DFT results

amorphous Si3N4 with 4.3 NH2 and 4.3 NH per nm², reaction [C6H5O]* + MoO2Cl2 → Cl* + [C6H5O]MoO2Cl at a full inhibitor layer of phenol (bound by phenol → C6H5O* + H*; 1.7 per nm²), 1.16 nm² cell | r²SCAN+rVV10 (remark: not checked against measurements; its edge-sharing tetrahedra may be unusually reactive; one patch of a glass that a learned potential made; the slab has a lower form) | transition-state energy referenced to the reactants at infinite separation: 0.68 eV | activation barrier relative to the adsorbed state: 2.03 eV | E(adsorbed products) − E(separated reactants): -0.50 eV | overall reaction energy, separated reactants to separated products: 0.51 eV
gas-phase dissociation Se(vinyl)2⁻ → Se(vinyl)⁻ + C2H3 | ωB97M-V//ωB97X-D3(BJ) (remark: not checked against measurements; the ion is at best metastable) | fragmentation energy at 0 K: 0.25 eV
reaction Sc(MeCp)2* + H* → Sc(MeCp)* + MeCpH* on Al/Sc-terminated Al3Sc(111), MeCpH: 1-methylcyclopentadiene | rev-vdW-DF2 (remark: this method missed its lab check; the surface itself rearranges; only an estimate, as no saddle converged) | E_act vs. separately adsorbed reactants: 1.50 eV
GeSb3Zr5 (#193), relaxed using the r2SCAN functional | r²SCAN + spin-orbit coupling + Boltzmann transport with a constant relaxation time (remark: the same calculation in r2SCAN missed its lab check on Hall coefficients for a constant mean free path) | initial slope dρ_H/dB of the ordinary Hall resistivity for B ∥ a at 295 K (negative if electron-like): -23.0 ×10⁻¹⁰ m³/C | ordinary weak-field Hall coefficient at 295 K with the field along the c axis (negative for electron-like carriers): -10.0 ×10⁻¹⁰ m³/C | direction-averaged ordinary low-field Hall coefficient RH at 295 K (negative for electrons): -18.7 ×10⁻¹⁰ m³/C
a-InGaZnO4 model prepared by cooling at 270 K/ps, O atom (bonded to 1 In, 1 Ga and 1 Zn; 3.73 Å from the defect) at interstitial H (charge +1; as a hydroxyl; nearest metals Ga at 2.4 Å, In at 2.6 Å, In at 2.8 Å, Zn at 2.9 Å and Ga at 3.1 Å) | r2SCAN (remark: such values missed their lab check; a learned potential made the glass) | ¹⁷O quadrupole coupling constant (C_Q): -3.49 MHz | quadrupolar asymmetry: 0.86
amorphous In-Zn-O with In:Zn = 1:2, Zn atom (bonded to 4 O; 2.34 Å from the defect) at interstitial H (charge -1; as a hydroxyl; nearest metals Zn at 2.3 Å, Zn at 2.6 Å, Zn at 2.6 Å, Zn at 2.6 Å and Zn at 2.7 Å) | LAK on r²SCAN geometries (remark: such values missed their lab check; a learned potential made the glass; it may ionize in a larger cell; metals trap two of the electrons, and in HSE06 such forms are almost never as stable as charge +1) | nuclear quadrupole coupling constant C_Q of ⁶⁷Zn: -18.9 MHz
an isolated pair of neutral Li and Pt atoms, lowest electronic state found, relative to the separate atoms | scalar-relativistic CCSD(T) (remark: not checked against measurements; lacks spin-orbit coupling, which matters here) | interatomic potential at 0.7 Å: 123.2 eV | interatomic potential at 0.8 Å: 73.73 eV | interatomic potential at 0.9 Å: 44.37 eV | interatomic potential at 1 Å: 26.65 eV | interatomic potential at 1.1 Å: 15.91 eV | interatomic potential at 1.2 Å: 9.360 eV
CH3NC(CH3)NC on Ir(111) | optB88-vdW//rev-vdW-DF2 (remark: the same calculation in rev-vdW-DF2 missed its lab check) | energy of formation from CH4(g), NH3(g) and H2(g): 3.82 eV
MgZn3Se4 (P-43m), interstitial Li, an ordered alloy | DD-RSH-CAM (remark: this charge state isn't settled) | nearest-neighbour Li–Se distance, charge state +1: 2.43 Å
porous methylated silica glass (SiCOH) containing two CH3 groups per three Si (modeled by Si27C18O45H54), one H2 molecule, at the limiting aperture of a single model cell, centered 2.77 Å from the closest atom of the undeformed glass, with a nearest contact of 2.72 Å from diffusant H to network H | rev-vdW-DF2 on r²SCAN+rVV10 geometries (remark: not checked against measurements; the glass is a bond-switching model; the top is approximate, as no saddle converged) | permeation barrier (highest point on the lowest-barrier path through the glass, relative to the free gas): -0.06 eV | overall diffusion barrier along the optimal minimum-energy path (MEP) through the glass, referenced to the lowest-energy site: 0.04 eV
H_i in the interfacial region of SiO2 on Si(110), 3.4 Å into the Si from interface 2, bonded to 2 Si at charge +1, bonded to 1 Si at charge -1, Fermi level at the VBM of Si, against H2 molecules | HISS (remark: one site in one model; not checked against measurements) | formation energy (q = 0): 1.64 eV
amorphous SiO2 with 1.4 free OH per nm², etch step (*O)3Si(OH) + HF(g) + HF(g) → (*O)3SiF + HF(g) + H2O(g) (HF replacing OH, with a second HF as the proton's relay), at the Si that starts bonded to O at 1.62, O at 1.63, O at 1.65 and O at 1.66 Å, whose 1.62 Å bond breaks, 1.45 nm² cell | HSE06-D3(BJ)//r²SCAN+rVV10 with a ωB97M-V cluster correction (remark: r2SCAN+rVV10 missed its lab check on barriers; a higher saddle may lie on the way; one patch of a glass that a learned potential made; one site of one small amorphous model; the surface is metastable, as it has a lower form) | Ea (from the adsorbed state): 0.99 eV | ΔE‡ measured from the separated reactants: -0.30 eV | reverse barrier from the adsorbed products: 0.55 eV | maximum energy increase from any state to any later state along the reaction path, counting desorption: 1.11 eV
benzaldehyde adsorbed on TiN(111), with a full layer of NH in the places of the next N, coverage 1.08 × 10¹⁴ cm⁻², molecular state | r²SCAN+rVV10 (remark: an idealized termination) | E_def,surf: 0.03 eV | E_def(adsorbate): 0.02 eV | interaction energy between the distorted adsorbate and distorted surface: -0.75 eV | non-local van der Waals contribution to the adsorption energy: -0.44 eV
rhodium adatom on copper (100) | r²SCAN+rVV10 | d_min(adatom–Cu) at the saddle point of the lowest-energy hopping path: 2.32 Å | saddle-point height over the outermost atom of the clean surface, lowest-energy hopping path: 1.73 Å | Bader charge at the saddle point of the lowest-barrier hop: -0.15 e | adatom spin moment magnitude (Hirshfeld) at the lowest-barrier hopping saddle point: 1.11 Bohr magnetons
α-Al2O3 (#167), Hf-for-Al substitution | r²SCAN with HSE06 band edges (remark: this method missed its lab check on levels) | zero-phonon line energy E_ZPL for capture of a hole by the defect with charge 0: 6.87 eV | reorganization energy for hole capture by the q = 0 defect: 1.16 eV | mean phonon energy ħω for hole capture at q = 0: 89 meV | Huang–Rhys factor (lower bound) for hole capture in the 0 charge state: 13.1 | classical barrier ΔEb for non-radiative hole capture in the 0 charge state: 6.99 eV | spectral width of the emission at room temperature (h⁺ capture, initial q = 0): 0.78 eV
the reaction Ru(acac)3* → Ru(CH3C(O)CHC(CH2)O)(acac)2* + H* on Ru(0001) precovered with 1.3 acac per nm², 1.59 nm² cell, acac: acetylacetonate | optB88-vdW//rev-vdW-DF2 (remark: the same calculation in rev-vdW-DF2 missed its lab check on clean surfaces' barriers) | intrinsic activation energy of the surface step, from the adsorbed reactant: 0.11 eV | transition-state destabilization relative to the clean surface, both energies referenced to the gas (positive = less stable): 0.58 eV
AlN, Si-for-N substitution, charge +2, spin 3/2, about C3v symmetry, nucleus: Si with 4 Al at 2.39 to 2.42 Å, part of the defect and with the most spin | r²SCAN on HSE06 geometries | spin density integrated over the atom's Voronoi cell: 1.419 electrons
amorphous In-Ga-Zn oxide (In:Ga:Zn = 2:1:1), O atom (bonded to 3 In; 3.00 Å from the defect) at an O vacancy (charge +2; the missing O was bonded to 2 In, 1 Ga and 1 Zn; nearest metals In at 2.1 Å, Zn at 2.4 Å, Ga at 2.4 Å, In at 2.7 Å and In at 3.5 Å) | HSE06 on r²SCAN geometries (remark: such values missed their lab check; a learned potential made the glass; the structure isn't a minimum in HSE06) | ¹⁷O quadrupole coupling constant (C_Q): 5.02 MHz
H2PO4⁻-mediated Si–N bond breaking in the Si(NH2)3-N(SiH3)2 cluster model of silicon nitride in water, 3 extra explicit H2O, [etchant] = 1 M, associative pathway | ωB97M-V/SMD//B3LYP-D4 (remark: this method missed its lab check; probably overstates the barrier, as another protonated group would leave first; ωB97M-V's Si-N barriers are far below those from measured etch rates) | gas-phase electronic contribution to ΔG‡ at 25 °C: 2.4 kJ/mol | continuum solvation contribution to the Gibbs energy of activation at 25 °C: 74.3 kJ/mol | zero-point energy contribution to the Gibbs free energy of activation at 25 °C: -23.0 kJ/mol | thermal enthalpy component of the free energy barrier at 25 °C: 2.4 kJ/mol | -TΔS term in the Gibbs free energy barrier at 25 °C: -4.4 kJ/mol
otherwise H-terminated 4H-SiC(0001) with bilayer steps, reaction PH3(g) → PH2* + H* (dissociative adsorption; PH2 goes to the Si atom and H to the C atom) at an atom of a step's edge and a top atom bonded to it (bare C and bare Si), surface supercell of 2.62 nm² | transition-state theory on rev-vdW-DF2//r²SCAN+rVV10 (remark: r2SCAN+rVV10 missed its lab check on barriers) | log10(rate/s⁻¹) per free site from the gas at 1 Torr, 1100 °C: 3.7 | log10(rate/s⁻¹) per free site from the gas at 1 Torr, 1350 °C: 3.7 | log10(rate/s⁻¹) per free site from the gas at 1 Torr, 1600 °C: 3.7 | log10 of the rate constant in s⁻¹ from the adsorbed state at 1100 °C: 10.4 | log10 of the rate constant in s⁻¹ from the adsorbed state at 1350 °C: 10.8 | log10 of the rate constant in s⁻¹ from the adsorbed state at 1600 °C: 11.0
F_O in amorphous In-Zn oxide (In:Zn = 5:1), fourfold oxygen site, In–O bonds of 2.08, 2.13, 2.17 and 2.27 Å before substitution, εF at the CBM, ½F2 and ½O2 as references | r2SCAN (remark: a learned potential made the glass; not checked against measurements; one site in one model; includes a lasting rearrangement of the glass) | defect formation energy, q = +1: -1.67 eV
Rh(CO) on the (111) surface of rhodium precovered with 7.9 oxygen atoms per nm², A = 1.01 nm² | rev-vdW-DF2 (remark: this method missed its lab check on clean surfaces; the layer rearranges into a higher form than its reference, and a lower one may exist; the search may have missed a lower arrangement of the layer) | formation energy taking Rh(s), CH4(g), H2O(g) and H2(g) as the reference states: 3.12 eV | change in adsorbate binding energy from the clean surface (positive = weakened, negative = strengthened): 1.06 eV
Si(nPr)(OMe)3 adsorbed on bare α-MoO3(010), coverage 0.77 per nm², intact | rev-vdW-DF2//r²SCAN+rVV10 (remark: not checked against measurements; at best metastable, as a reacted form is lower in r2SCAN+rVV10) | E_ads (negative for stable adsorption): -0.43 eV
CH3CH2CH2CH2(ads) → CH3CH2CH2CH(ads) + H(ads) on NiAl(110) with mixed Al/Ni termination | harmonic transition-state theory on rev-vdW-DF2 (remark: this method missed its lab check on barriers) | log10(k1/s⁻¹), forward step, T = 200 °C: 6.2 | log10(k1/s⁻¹), forward step, T = 300 °C: 7.4 | log10(k1/s⁻¹), forward step, T = 400 °C: 8.3 | log10 of the reverse reaction rate per site in s⁻¹ at unit coverages and 300 °C: 8.9